Computed values

Task: estimate the r2SCAN meta-GGA result for AuHf2Rh5 (Pbam, #55).
Answer: permittivity at 633 nm (ε1) 5.7 and permittivity at 633 nm (ε2) 15

Task: estimate the r2SCAN meta-GGA result for ZrCuAl (P-62m).
Answer: permittivity at 633 nm (ε1) 2.2 and permittivity at 633 nm (ε2) 24

Q: What does r2SCAN meta-GGA give for CGe2La2Sc2 (I4/mmm, #139)?
A: The permittivity at 633 nm (ε1) is 2.6 and the permittivity at 633 nm (ε2) is 13.

Task: estimate the r2SCAN meta-GGA result for MgRh4Sb2Y (R-3m, #166).
Answer: permittivity at 633 nm (ε1) -0.06 and permittivity at 633 nm (ε2) 17

Task: estimate the r2SCAN meta-GGA result for GaNi6Ti (P4/mmm, #123).
Answer: permittivity at 633 nm (ε1) -16 and permittivity at 633 nm (ε2) 36

Task: estimate the r2SCAN meta-GGA result for Ge3IrLa2 (P6/mmm, #191).
Answer: permittivity at 633 nm (ε1) 3.3 and permittivity at 633 nm (ε2) 20

Task: estimate the r2SCAN meta-GGA result for Ni5AuZn6 (Cmmm).
Answer: permittivity at 633 nm (ε1) -6.9 and permittivity at 633 nm (ε2) 14

Q: What does r2SCAN meta-GGA give for InPd5Y2 (I4mm, #107)?
A: The permittivity at 633 nm (ε1) is -2.0 and the permittivity at 633 nm (ε2) is 16.

Task: estimate the r2SCAN meta-GGA result for Na2PbPd (C2/m, #12).
Answer: permittivity at 633 nm (ε1) -2.5 and permittivity at 633 nm (ε2) 11

Task: estimate the r2SCAN meta-GGA result for Ge2RhRuYb (I-4m2, #119).
Answer: permittivity at 633 nm (ε1) 2.2 and permittivity at 633 nm (ε2) 17

Q: What does r2SCAN meta-GGA give for N2PtY2 (I4/mmm, #139)?
A: The permittivity at 633 nm (ε1) is -2.5 and the permittivity at 633 nm (ε2) is 8.6.

Task: estimate the r2SCAN meta-GGA result for AlS8W4 (F-43m, #216).
Answer: permittivity at 633 nm (ε1) 14 and permittivity at 633 nm (ε2) 2.8

Q: What does r2SCAN+rVV10 give for CuPt-ordered In2SbAs (R3m)?
A: The permittivity at 633 nm (ε1) is 15 and the permittivity at 633 nm (ε2) is 13.

Q: What does r2SCAN+rVV10 give for La4SiSe2S (P2/m)?
A: The permittivity at 633 nm (ε1) is 2.7 and the permittivity at 633 nm (ε2) is 6.3.

Q: What does r2SCAN meta-GGA give for Hf2Pt9Ga (P4/mmm)?
A: The permittivity at 633 nm (ε1) is 15 and the permittivity at 633 nm (ε2) is 34.

Task: estimate the r2SCAN meta-GGA result for Fe2Pt3Rh (Cmmm, #65).
Answer: permittivity at 633 nm (ε1) -5.8 and permittivity at 633 nm (ε2) 35

Q: What does r2SCAN meta-GGA give for Sr2Ir4GaGe3 (P-4m2)?
A: The permittivity at 633 nm (ε1) is -2.7 and the permittivity at 633 nm (ε2) is 17.

Task: estimate the r2SCAN meta-GGA result for Ca2Ni6PSi (R-3m, #166).
Answer: permittivity at 633 nm (ε1) -7.0 and permittivity at 633 nm (ε2) 18

Q: What does r2SCAN meta-GGA give for MnNb2Ta (I4/mmm, #139)?
A: The permittivity at 633 nm (ε1) is -0.63 and the permittivity at 633 nm (ε2) is 26.

Task: estimate the r2SCAN meta-GGA result for Cu8HfMg3 (P3m1, #156).
Answer: permittivity at 633 nm (ε1) -13 and permittivity at 633 nm (ε2) 18

Q: What does r2SCAN meta-GGA give for Ag5Au2Sn (Pbam, #55)?
A: The permittivity at 633 nm (ε1) is -18 and the permittivity at 633 nm (ε2) is 13.

Q: What does r2SCAN meta-GGA give for AlTa6C3S6 (C2/m)?
A: The permittivity at 633 nm (ε1) is 6.7 and the permittivity at 633 nm (ε2) is 5.9.

Task: estimate the r2SCAN meta-GGA result for Li4Rh2TlIn (P-4m2).
Answer: permittivity at 633 nm (ε1) -10 and permittivity at 633 nm (ε2) 12

Task: estimate the r2SCAN meta-GGA result for LiNi3Si (Cmcm).
Answer: permittivity at 633 nm (ε1) -4.9 and permittivity at 633 nm (ε2) 15

Q: What does r2SCAN+rVV10 give for La5S7 (C2/m)?
A: The permittivity at 633 nm (ε1) is 5.6 and the permittivity at 633 nm (ε2) is 0.47.

Q: What does r2SCAN meta-GGA give for GePd2SiSr (P4/nmm, #129)?
A: The permittivity at 633 nm (ε1) is -12 and the permittivity at 633 nm (ε2) is 10.

Q: What does r2SCAN meta-GGA give for In5NiPdSr (Imm2, #44)?
A: The permittivity at 633 nm (ε1) is -8.0 and the permittivity at 633 nm (ε2) is 21.

Task: estimate the r2SCAN meta-GGA result for Cu9Ni3Sr (C2/m, #12).
Answer: permittivity at 633 nm (ε1) -6.9 and permittivity at 633 nm (ε2) 18

Task: estimate the r2SCAN meta-GGA result for Al2BCo2La (P4/mmm, #123).
Answer: permittivity at 633 nm (ε1) 5.7 and permittivity at 633 nm (ε2) 13

Task: estimate the r2SCAN meta-GGA result for AuB3Pt6 (P1, #1).
Answer: permittivity at 633 nm (ε1) -1.2 and permittivity at 633 nm (ε2) 21

Task: estimate the r2SCAN meta-GGA result for AuNbTi2 (P4/mmm, #123).
Answer: permittivity at 633 nm (ε1) -5.6 and permittivity at 633 nm (ε2) 22

Q: What does r2SCAN meta-GGA give for Ga2Ni5Sn (I4/mmm, #139)?
A: The permittivity at 633 nm (ε1) is -7.7 and the permittivity at 633 nm (ε2) is 15.